Calculated properties

formula & space group & case & theory & remark & result \\
\hline
monoclinic boron carbide & #8 & $\mathrm{Cl_{i}}$ & r2SCAN, against HSE06's band edges & - & defect's donor level, below the conduction-band bottom 0.76 eV; defect's acceptor level, above the valence-band top 3.04 eV; defect's deepest level, from the nearer band edge 0.76 eV \\
triclinic Bi$_7$Ta$_3$O$_{18}$ & #1 & $\mathrm{Zn_{i}}$ & r2SCAN, against HSE06's band edges & - & defect's donor level, below the conduction-band bottom 0.87 eV; defect's deepest level, from the nearer band edge 0.87 eV \\
tetragonal Cd$_3$BeS$_4$ & #121 & $\mathrm{Sb_{Cd}}$ & r2SCAN, against HSE06's band edges & - & defect's donor level, below the conduction-band bottom 0.86 eV; defect's acceptor level, above the valence-band top 2.54 eV; defect's deepest level, from the nearer band edge 0.86 eV \\
Ca2Bi2O5 & P-1 & P on Bi's site & r2SCAN, against HSE06's band edges & - & defect's donor level, below the conduction-band bottom 1.18 eV; defect's acceptor level, above the valence-band top 2.97 eV; defect's deepest level, from the nearer band edge 1.18 eV \\
tetragonal CdZnSi$_2$P$_4$ & #82 & $\mathrm{F_{i}}$ & r2SCAN, against HSE06's band edges & - & defect's donor level, below the conduction-band bottom 1.28 eV; defect's acceptor level, above the valence-band top 0.85 eV; defect's deepest level, from the nearer band edge 0.85 eV \\
tetragonal Ge$_3$Si & #115 & $\mathrm{Li_{i}}$ & a hydrogen-like model (on r2SCAN's band mass) & a hydrogen-like estimate & defect's donor level, below the conduction-band bottom 0.01 eV; defect's deepest level, from the nearer band edge 0.01 eV \\
tetragonal Ta$_9$VO$_{25}$ & #82 & $\mathrm{Ge_{V}}$ & r2SCAN, against HSE06's band edges & - & defect's donor level, below the conduction-band bottom 3.19 eV; defect's acceptor level, above the valence-band top 0.90 eV; defect's deepest level, from the nearer band edge 0.90 eV \\
orthorhombic Hg$_2$CdTe$_2$Se & #36 & $\mathrm{Ga_{i}}$ & a hydrogen-like model (on r2SCAN+rVV10's band mass) & a hydrogen-like estimate & defect's donor level, below the conduction-band bottom 0.00 eV \\
tetragonal Cd$_2$SnSiAs$_4$ & #82 & $\mathrm{Fe_{Si}}$ & r2SCAN+rVV10, against HSE06's band edges & - & defect's donor level, below the conduction-band bottom 0.77 eV; defect's acceptor level, above the valence-band top 0.38 eV; defect's deepest level, from the nearer band edge 0.38 eV; peak of the defect's emission 0.42 eV; defect's classical barrier to capture 0.41 eV \\
Zn2GaO2N & Cmc21 & interstitial Ni & r2SCAN, against HSE06's band edges & - & defect's donor level, below the conduction-band bottom 0.51 eV; defect's deepest level, from the nearer band edge 1.05 eV \\
monoclinic Ca$_6$Si$_2$O & #14 & $\mathrm{Be_{i}}$ & r2SCAN, against HSE06's band edges & - & defect's donor level, below the conduction-band bottom 0.31 eV; defect's acceptor level, above the valence-band top 0.50 eV; defect's deepest level, from the nearer band edge 0.31 eV \\
cubic Sc$_3$Al$_5$O$_{12}$ & #230 & $\mathrm{V_{O}}$ & r2SCAN, against HSE06's band edges & - & defect's donor level, below the conduction-band bottom 1.85 eV; defect's deepest level, from the nearer band edge 1.85 eV \\
rhombohedral Mg$_2$TeSe & #160 & $\mathrm{P_{i}}$ & r2SCAN+rVV10, against HSE06's band edges & - & defect's donor level, below the conduction-band bottom 1.77 eV; defect's acceptor level, above the valence-band top 1.37 eV; defect's deepest level, from the nearer band edge 1.26 eV \\
tetragonal MgBeSn$_2$P$_4$ & #82 & $\mathrm{H_{i}}$ & r2SCAN, against HSE06's band edges & - & defect's donor level, below the conduction-band bottom 0.57 eV; defect's deepest level, from the nearer band edge 0.57 eV; defect's acceptor level, above the valence-band top 1.30 eV; formation energy of interstitial H⁺ at the valence-band top 0.56 eV \\
monoclinic Ag$_2$Ga$_2$SeS$_3$ & #5 & $\mathrm{Ag_{Ga}}$ & r2SCAN, against HSE06's band edges & - & defect's donor level, below the conduction-band bottom 1.74 eV; defect's deepest level, from the nearer band edge 0.74 eV \\
monoclinic Bi$_{14}$O$_{20}$(SO$_4$) & #8 & $\mathrm{Pb_{Bi}}$ & r2SCAN, against HSE06's band edges & - & defect's donor level, below the conduction-band bottom 2.75 eV; defect's deepest level, from the nearer band edge 1.19 eV; dopant acceptor level above the valence-band top 1.19 eV \\